First-principles data

r²SCAN+D3(BJ) predicts that P incorporated on the O sublattice (P_{O}) (6-fold site) in A-type yttria (1-in-18 replacement) has a M_tot per cell of 1 μ_B.

r²SCAN+D3(BJ) gives P incorporated on the O sublattice (P_{O}) (site 1 of 2) in rhombohedral La₃YO₆ in R-3, No. 148 (1-in-24 replacement) a M_tot per cell of 1 μ_B and a maximum spin magnetic moment on a single atom of 0.523 μ_B.

mTASK gives Sb substituting for S (site 1 of 3) in monoclinic Ga2S3 in Cc (1 in 24) a M_tot per cell of 1 μ_B and a maximum spin magnetic moment on a single atom of 0.361 μ_B.

TASK predicts that a neutral Mn vacancy in Ca2MnO4 in Cmce (28-atom cell) (remark: not the ground state) has a M_tot per cell of 9 μ_B and a maximum spin magnetic moment on a single atom of 2.947 μ_B.

r²SCAN+D3(BJ)-ATM gives a neutral Cd vacancy defect (Vac_{Cd}) (site 3 of 5) in orthorhombic Cd₅Hg₂S₆Se in Imm2, No. 44 (28-atom supercell) (remark: doubtful: the moment doesn't fit the electron count, so bands are partly filled on this k-mesh) a M_tot per cell of 1.72 μ_B and a maximum spin magnetic moment on a single atom of 0.323 μ_B.

PBEsol+U predicts that a neutral Cl antisite on the Cu site (Cl_{Cu}) in tetragonal H₄CuBO₄Cl in P4/n, No. 85 (44-atom supercell) (remark: doubtful) has a M_tot per cell of 4 μ_B.

PBEsol gives Ag substituting for Zn (site 5 of 5) in CdZn5S2Se4 in P1 (1 in 10) (remark: doubtful) a M_tot per cell of 0.050 μ_B and a maximum spin magnetic moment on a single atom of 0.009 μ_B.

r²SCAN+rVV10 predicts that a neutral S antisite on the Mn site (S_{Mn}) in monoclinic Mn₂SCl₂ in C2/m, No. 12 (30-atom supercell) has a M_tot per cell of 5 μ_B and a maximum spin magnetic moment on a single atom of 4.435 μ_B.